Calculated properties

| Compound | Space group | System | Functional | Remark | Result |
|---|---|---|---|---|---|
| Al3 Si2 Sr3 Zn1 | P-62m, #189 | - | HSE | doubtful | mean density of states in a window of roughly ±0.2 eV centred on E_F 0.349 states/eV per atom |
| Au1 N1 V1 Zr2 | P4/mmm, #123 | - | AM05 | - | mean density of states in a window of roughly ±0.2 eV centred on E_F 0.761 states/eV per atom |
| Ba1 In1 La2 N1 | P4/mmm, #123 | - | GGA-PBEsol | - | mean density of states in a window of roughly ±0.2 eV centred on E_F 0.766 states/eV per atom; Hill-averaged shear modulus G_H 32.58 GPa; Hill-averaged Young's modulus 82.05 GPa; C11 113.4 GPa; C12 45.39 GPa; C13 23.46 GPa |
| CaVO2H | P4/mmm | - | HSE | not the ground state; doubtful | mean density of states in a window of roughly ±0.2 eV centred on E_F 0.251 states/eV per atom |
| S2 Se3 Sn3 Ti1 | P3m1, #156 | - | optB88-vdW | - | mean density of states in a window of roughly ±0.2 eV centred on E_F 0.437 states/eV per atom |
| Ba2SrNa | F-43m | - | LAK | - | mean density of states in a window of roughly ±0.2 eV centred on E_F 1.446 states/eV per atom |
| In2 Si1 | C2/m, #12 | - | DFT-LDA | - | mean density of states in a window of roughly ±0.2 eV centred on E_F 0.383 states/eV per atom |
| Ba1 La2 Ni1 | R3m, #160 | - | r²SCAN | - | mean density of states in a window of roughly ±0.2 eV centred on E_F 1.271 states/eV per atom; average band velocity magnitude at E_F 1.909 10⁵ m/s |
| Ca2 Cu3 Sb1 | R-3m, #166 | using the Ca2Pd3Sb cell parameters | PBEsol+SOC | - | mean density of states in a window of roughly ±0.2 eV centred on E_F 0.517 states/eV per atom |
| Ag1 Cu2 Sb1 Te4 | I-42m, #121 | - | PBEsol+D3(BJ) | - | mean density of states in a window of roughly ±0.2 eV centred on E_F 0.282 states/eV per atom |
| Ni3 Rh1 | I4/mmm, #139 | using the CoNi3 cell parameters | HSE | doubtful: the run may have ended in a false, metastable or unconverged electronic or spin state | mean density of states in a window of roughly ±0.2 eV centred on E_F 0.416 states/eV per atom |
| Cu2TeS | Cmc21 | on the lattice of Ag2TeS | GGA-PBEsol | doubtful: a control may not isolate what it is meant to, or may not be quite as described | mean density of states in a window of roughly ±0.2 eV centred on E_F 0.250 states/eV per atom |
| Co3 Pd1 Si4 | R3, #146 | - | DFT-LDA | - | mean density of states in a window of roughly ±0.2 eV centred on E_F 0.422 states/eV per atom |
| MoNbPd4 | Pmmm | - | TM | - | mean density of states in a window of roughly ±0.2 eV centred on E_F 0.643 states/eV per atom |
| ScPt6In | P4/mmm | - | r²SCAN | - | mean density of states in a window of roughly ±0.2 eV centred on E_F 0.643 states/eV per atom |
| C1 Hf1 N1 Zr1 | P-6m2, #187 | - | GGA-PBEsol | - | mean density of states in a window of roughly ±0.2 eV centred on E_F 0.240 states/eV per atom; Hill-averaged shear modulus G_H 150.6 GPa; Hill-averaged Young's modulus 375.7 GPa; C11 476.6 GPa; C12 152.8 GPa; C13 110.6 GPa |
| Ge1 Pb1 | Pmm2, #25 | using the SnGe cell parameters | r²SCAN | - | mean density of states in a window of roughly ±0.2 eV centred on E_F 0.167 states/eV per atom |
| Ba2 In3 Sn1 | Cm, #8 | - | AM05 | - | mean density of states in a window of roughly ±0.2 eV centred on E_F 0.452 states/eV per atom |
| hcp cobalt | P6_3/mmc, #194 | applied [1-100]–[0001] shear of +4.5% | rMS-RPBEl | - | mean density of states in a window of roughly ±0.2 eV centred on E_F 0.714 states/eV per atom; average band velocity magnitude at E_F 3.702 10⁵ m/s; spin polarization ratio near the Fermi energy -60.39 % |
| As1 P1 Ru4 Si2 Sr2 | Amm2, #38 | -3% uniaxial strain parallel to [010] | optB88-vdW | - | mean density of states in a window of roughly ±0.2 eV centred on E_F 0.456 states/eV per atom |
| TaW2Mo | Pm | - | LDA (VWN) | - | mean density of states in a window of roughly ±0.2 eV centred on E_F 0.394 states/eV per atom; average band velocity magnitude at E_F 7.575 10⁵ m/s |
| Mg1 Pd5 Se1 | P4/mmm, #123 | using the MgPd5Te cell parameters | LAK | - | mean density of states in a window of roughly ±0.2 eV centred on E_F 0.393 states/eV per atom |
| Bi1 Cu1 In2 Sn1 | P3m1, #156 | using the AuIn2SnBi cell parameters | DFT-LDA | - | mean density of states in a window of roughly ±0.2 eV centred on E_F 0.524 states/eV per atom |
| Au1 Sb1 Sr1 | P-6m2, #187 | -1.6% uniaxial strain parallel to [11-20] | PBEsol+D3(BJ) | - | mean density of states in a window of roughly ±0.2 eV centred on E_F 0.213 states/eV per atom |